First-principles data

When Mo(110) under a methylated silica monolayer that faces it with 2 methyl groups and 2 hydroxyl groups per Si8O12 cell (a model of a low-k dielectric) is calculated with r²SCAN (remark: not checked against measurements; an idealized interface), the Wad is 0.065 J m⁻².

When B_i in Si (charge 0, spin 1/2, about Cs symmetry, nucleus: Si with 4 Si at 2.32 to 2.35 Å, 6.67 Å from the atom with the most spin) is calculated with DD-PBE0 on HSE06 geometries (remark: this charge is never the stable one), the atomic spin population (Voronoi partitioning) is 0.020 electrons.

We ran LC-ωPBE-D3(BJ)/SMD//B3LYP-D4 on the aqueous cleavage of the Si-O bond of Si(OSiH3)2F-OSiH3 (a cluster model of SiO2) by water (helped by NH4⁺) (3 further explicit waters, etchant at 1 mol/L, associative path) (remark: this method missed its lab check; the change with temperature is unreliable) and found that its log10(k_Eyring/s⁻¹) per bond at 80 °C with 1 mol/L etchant is 1.6.

When Mo(CO)6 adsorbed on a full inhibitor layer of bis(dimethylamino)dimethylsilane (bound by SiMe2(NMe2)2 → SiC4H12N* + C2H6N*; 1.3 per nm²), less one molecule per cell, on clean (110) facet of W (1.48 nm² cell) is calculated with transition-state theory on rev-vdW-DF2//r2SCAN+rVV10 (remark: not checked against measurements; the adsorbed molecule has taken so much charge that it has all but reacted; with estimated vibrations), the activation energy for molecular desorption from the Arrhenius equation at 250 °C is 4.58 eV, the log10[k_des,mol (s⁻¹)] at 150 °C is -35.0, the log10[k_des,mol (s⁻¹)] at 250 °C is -24.6 and the log10[k_des,mol (s⁻¹)] at 350 °C is -17.5.

When the reaction HfCl4 → HfCl3* + Cl* at a full inhibitor layer of ethanethiol (bound by EtSH + OH* → C2H5S* + H2O; 3.3 per nm²) on a-HfO2 with a surface OH coverage of 6.7 per nm² (1.19 nm² cell, gas at 10 Pa) is calculated with transition-state theory on HSE06-D3(BJ)//r2SCAN+rVV10 (remark: not checked against measurements; from a constrained structure, not a true saddle; one patch of a glass that a learned potential made; the top may be a constrained point on the way into the layer; with estimated vibrations), the log10 of the forward rate constant from the adsorbed state (s⁻¹) at 250 °C is 1.9.

We ran ωB97M-V//ωB97X-D3(BJ) on the gas-phase dissociative ionization e⁻ + Zn(CH2tBu)Cl → ZnCl⁺ + CH2tBu + 2 e⁻ (remark: not checked against measurements) and found that its thermochemical threshold Eth(0 K) is 11.99 eV.

We ran HSE on ScZn2 [P63/mmc] (r2SCAN structure) and found that its average carrier speed at the Fermi level is 3.76 ×10⁵ m/s.

When an O atom (bonded to 2 Ga and 2 Zn; 2.82 Å from the defect) at an O vacancy (charge +2; the missing O was bonded to 1 Ga and 2 Zn; nearest metals Ga at 2.0 Å, Zn at 2.1 Å, Zn at 2.7 Å, Ga at 3.1 Å and Ga at 3.1 Å) in amorphous InGaZnO4 (cooled at 3 K/ps) is calculated with LAK on r2SCAN geometries (remark: such values missed their lab check; a learned potential made the glass; the structure isn't a minimum in HSE06; includes a lasting rearrangement of the glass), the C_Q(¹⁷O) is -2.51 MHz.

We ran DD-RSH-CAM on Co on Sc's site in ScAl7N8 [Cm] (an ordered alloy) (remark: this method missed its lab check) and found that its minimum stable charge state is -1 e.

When gaseous ScF3 (name: scandium trifluoride) is calculated with r2SCAN-D4//ωB97X-D3(BJ) (remark: not checked against measurements), the vertical IE is 13.09 eV, the vertical first electron affinity is 0.88 eV, the EA_ad is 1.06 eV and the vertical detachment energy of the anion is 1.29 eV.

When 1L-BN on polar 1L-In2Te3 (α-In2Se3 type) (√3×√3 on 1×1 cells, rotated by 30°, the polar layer strained to fit, the polar layer's dipole away from BN, which lies on its sixfold side) is calculated with rev-vdW-DF2 with spin-orbit coupling (remark: not checked against measurements), the calculated Eg is 0.51 eV.

We ran PBEsol + Boltzmann transport with electron-phonon scattering on L21 YAu2In (remark: the same calculation in r2SCAN missed its lab check; the phonons aren't converged) and found that its electron-phonon resistivity ρe-ph at T = 295 K is 19.6 μΩ-cm and its electron mean free path λ at 295 K, from the ρλ product and the phonon-limited resistivity is 5.85 nm.

When the gas-phase reaction SeBr2 + NH3 → SeBr(NH2) + HBr is calculated with CCSD(T)//PBE0-D3(BJ) (remark: not checked against measurements), the enthalpy of reaction at 298 K is 27.0 kJ/mol.

We ran LDA on O-deficient, Sr-doped monoclinic HfO2 (P21/c), 3.12% of cation sites holding Sr and 1.56% of O sites empty for charge neutrality (clamped to the polar phase's (001) plane at +1% biaxial strain, in its own lowest orientation, one quasi-random Hf31SrO63 cell) (remark: not checked against measurements) and found that its calculated Eg (counting any defect levels) is 3.77 eV.

We ran r2SCAN ΔSCF on an In atom (with a share of the trapped electrons; neighbours O at 2.08, 2.16, 2.30 and 2.34 Å; nearest metal Ga at 3.25 Å; 1.74 Å from the defect) at an O vacancy (charge 0; the missing O was bonded to 4 In; nearest metals In at 1.7 Å, In at 2.3 Å, In at 2.6 Å, In at 2.7 Å and Ga at 3.4 Å) in amorphous In-Ga-Zn oxide (In:Ga:Zn = 10:1:1) (remark: not checked against measurements; a learned potential made the glass; it may ionize in a larger cell) and found that its In 3d BE shift vs. mean In BE of the defect-free film is -0.77 eV.

When a (10-10) slab in vacuum with 4 cation layers cleaved from bulk wurtzite GaN (space group P6_3mc) (bare) is calculated with r2SCAN+rVV10 (remark: this method missed its lab check), the interlayer relaxation between cation layers 1 and 2 relative to the bulk (numbered from the surface, averaged over both faces) is -2.8 % and the interlayer relaxation between cation layers 2 and 3 relative to the bulk (numbered from the surface, averaged over both faces) is -0.9 %.

When the bound N–vacancy pair, with the vacancy on the Al site, in PtAl2 [Fm-3m] is calculated with r2SCAN+rVV10 on rescaled r2SCAN geometries (remark: not checked against measurements; a lower, broken-up form of the interstitial isn't counted), the base-10 logarithm of the number of vacancies per host atom needed to bind half of the nitrogen atoms at 100 °C is -14.3, the base-10 logarithm of the number of vacancies per host atom needed to bind half of the nitrogen atoms at 400 °C is -8.1 and the base-10 logarithm of the number of vacancies per host atom needed to bind half of the nitrogen atoms at 800 °C is -5.2.

When bis(cyclopentadienyl)dihydridomolybdenum adsorbed on amorphous WO3 with 4.1 × 10¹⁴ OH/cm² (model of W native oxide) (1.46 nm² cell, gas at 10 Pa) is calculated with transition-state theory on HSE06-D3(BJ)//r2SCAN+rVV10 (remark: not checked against measurements; one patch of a glass that a learned potential made), the log10 of the equilibrium fractional coverage by the intact molecule at 250 °C, ignoring reactions is -1.6.

When gaseous MoOCl⁻ (triplet, anion of: chlorooxomolybdenum) is calculated with ωB97X-D3(BJ) (remark: a ground state's spin is unsure), the Hirshfeld partial charge on molybdenum is -0.11 e, the Hirshfeld partial charge on oxygen is -0.47 e, the Hirshfeld partial charge on chlorine is -0.41 e, the Mo Hirshfeld spin population is 2.00, the O Hirshfeld spin population is -0.05 and the Cl Hirshfeld spin population is 0.04.

When V_Al^{0} in TiAl3 [I4/mmm] (rich limits set by the pure elements or spontaneous vacancies, ignoring other compounds) is calculated with r²SCAN (remark: not checked against measurements), the formation energy under Ti-rich conditions is 1.97 eV and the formation energy under Al-rich conditions is 2.54 eV.

We ran HSE06 ΔSCF on r2SCAN geometries on a Zn atom (with a share of the trapped electrons; neighbours O at 1.99, 2.06 and 2.18 Å; nearest metal Zn at 2.65 Å; 3.79 Å from the defect) at interstitial H (charge -1; as a hydroxyl; nearest metals Zn at 2.4 Å, In at 2.4 Å, In at 2.8 Å, Zn at 3.0 Å and In at 3.0 Å) in amorphous In-Zn-O with In:Zn = 1:2 (remark: not checked against measurements; a learned potential made the glass; it may ionize in a larger cell; metals trap two of the electrons, and in HSE06 such forms are almost never as stable as charge +1; without the cell's charged background, about 0.2 eV higher per unit of positive charge) and found that its Zn 2p BE shift vs. mean Zn BE of the defect-free film is 0.48 eV.

When P-4m2 Si3Ge doped with 1.5×10²¹ cm⁻³ As (4.17% of the Si sites) (ordered alloy, periodic array of neutral dopants, site beside 2 Si and 2 Ge, at the undoped r2SCAN lattice, site symmetry mm2, no spin-orbit coupling) is calculated with HSE06 on r2SCAN geometries (remark: this method missed its lab check; another form is close in energy, and other methods may prefer it), the electron optical mass (pristine host, rigid-band model, same carrier concentration) is 0.446 m₀ and the rigid-band unscreened plasma energy of the pristine host at equal electron density is 2.16 eV.

We ran r2SCAN+rVV10 on the reaction Mo(cht)(CO)3 → Mo(cht)(CO)2* + CO (Mo(cht)(CO)3 = tricarbonyl(cycloheptatriene)molybdenum) at a full inhibitor layer of bis(dimethylamino)dimethylsilane (bound by SiMe2(NMe2)2 + H* → SiC4H12N* + C2H7N; 2.1 per nm²) on amorphous SiO2 with 4.1 OH per nm² (1.45 nm² cell) (remark: an unconfirmed saddle; one patch of a glass that a learned potential made; other bonds change too; the slab has a lower form) and found that its transition-state Bader charge of the reacting O atom is -1.44 e, its transition-state Bader charge of the reacting Mo atom is 1.39 e and its transition-state Bader charge of the reacting C atom is 1.09 e.

We ran CCSD(T)//ωB97X-D3(BJ) on the gas-phase dissociative electron attachment e⁻ + SeF2 → SeF + F⁻ (remark: not checked against measurements) and found that its thermochemical threshold Eth(0 K) is 0.23 eV.